Computed values

GGA-PBEsol gives Ge2 Si2 Ti1 V1(110) surface in F222 (8.2 Å thick film) a mean NN distance of 2.486 Å, a geometric slab thickness excluding atomic radii of 7.506 Å and a shortest interatomic distance of 2.398 Å.

vdW-DF-cx gives O substituting for F in CaF2 in Fm-3m (1 in 16) a net μ_spin per cell of 1 μB and a maximum spin magnetic moment on a single atom of 0.668 μB.

HSE gives a neutral V(In) center (site 1 of 3) in Ga1 In3 P4 in Cm (periodic cell with 32 atoms) a calculated gap between the highest occupied and lowest unoccupied levels of 0.000 eV.

GGA-PBEsol predicts that Cu2 S3 Sn1(010) surface in Cc (11.4 Å thick film) has a mean NN distance of 2.269 Å, a geometric slab thickness excluding atomic radii of 9.570 Å and a shortest interatomic distance of 2.191 Å.

GGA-PBE predicts that Al1 Ga2 P3(100) surface in Cmc21 (17.5 Å thick film) has a surface energy σ of 0.64 J m-2.

GGA-PBEsol predicts that Ag1 Au2(0001) surface in P-3m1 (14.1 Å thick film) has an E_vac − EF of 5.09 eV.

GGA-PBEsol predicts that Mo2 P4 Ta1 W1 in Amm2 has an average DOS within approximately ±0.4 eV of the Fermi level of 0.410 states/eV per atom.

GGA-PBE predicts that the (11-20) surface of In2Al3P2As3 in R3m (8.1 Å film) (remark: doubtful: it includes the strain energy of another functional's geometry) has a surface energy σ of 0.61 J m-2.